crystal & space group & theory & remark & bulk-to-shear modulus ratio & longitudinal elastic wave velocity (v$_{l}$) [km/s] & S-wave velocity V$_{S}$ [km/s] & average elastic wave velocity v$_{m}$ [km/s] & θ$_{D}$ [K] & κ$_{L}$,min [W m-1 K-1] \\
\hline
Mg4 Mn1 Se5 & I-4 & r2SCAN+rVV10 & - & 3.14 & 4.58 & 2.17 & 2.44 & 245 & 0.57 \\
Mg3Al14O24 & Cm & r2SCAN meta-GGA & - & 1.81 & 9.83 & 5.54 & 6.17 & 870 & 2.6 \\
Cu1 Ni4 Y1 & P-6m2 & r2SCAN meta-GGA & metallic, and in good metals electrons carry most of the heat & 2.14 & 5.65 & 3.03 & 3.38 & 423 & 1.2 \\
In1 Ir4 Ti3 & P4/mmm & r2SCAN meta-GGA & metallic, and in good metals electrons carry most of the heat & 2.34 & 5.13 & 2.68 & 2.99 & 359 & 0.95 \\
Co1 Mo1 Si1 & Pnma & r2SCAN meta-GGA & metallic, and in good metals electrons carry most of the heat & 2.09 & 7.10 & 3.84 & 4.28 & 550 & 1.5 \\
Mn1 N3 Sr1 Zr1 & P2$_{1}$/m & r2SCAN meta-GGA & - & 1.34 & 5.57 & 3.41 & 3.76 & 450 & 1.1 \\
Li2Ti2CoIrSi2 & P-4m2 & r2SCAN meta-GGA & - & 1.60 & 6.72 & 3.92 & 4.35 & 560 & 1.5 \\
Co1 Ir3 Si4 Zr2 & P-4m2 & r2SCAN meta-GGA & metallic, and in good metals electrons carry most of the heat & 3.37 & 5.41 & 2.49 & 2.81 & 337 & 0.94 \\